LiCoAs in P4/nmm was studied in r2SCAN, where its real relative permittivity (n² − k²) at 633 nm equals 1.5.